When Al_ad on Mo(111) is calculated with rev-vdW-DF2, the shortest Al–Mo bond length between adsorbate and surface is 2.61 angstrom.